First-principles data

compound, space group, system, theory, remark, result
BaTa₂O₆, P3̄1m, conduction electrons, HSE06 with spin–orbit coupling, "The electrons are so heavy that they may hop rather than move in bands, which the calculation assumes", Seebeck coefficient S at T = 600 K and doping concentration 1e+18 cm⁻³ -872 uV/K; Seebeck coefficient S at T = 600 K and doping concentration 1e+19 cm⁻³ -674 uV/K; Seebeck coefficient S at T = 600 K and doping concentration 1e+20 cm⁻³ -475 uV/K; Seebeck coefficient S at T = 600 K and doping concentration 1e+21 cm⁻³ -278 uV/K
CsLiSO4, Pnma, electrons, r2SCAN with spin–orbit coupling, -, Seebeck coefficient S at T = 600 K and doping concentration 1e+18 cm⁻³ -500 uV/K; Seebeck coefficient S at T = 600 K and doping concentration 1e+19 cm⁻³ -304 uV/K; Seebeck coefficient S at T = 600 K and doping concentration 1e+20 cm⁻³ -128 uV/K